Simulation summary

Calculations on Zn$_8$Cd$_{14}$Ag$_{22}$S$_9$ (space group P$\bar{4}$m2) with r2SCAN+rVV10 yield a rigidity modulus of 29 GPa and an E-modulus of 79 GPa.